Simulation summary

r2SCAN+D3(BJ)-ATM predicts that MgCdTaPd₉ [I4/mmm] (remark: doubtful: it includes the strain energy of another functional's geometry) has an energy of mixing from Mg2TaPd9 and Cd2TaPd9 in the P4/mmm structure of 2.822 meV/atom.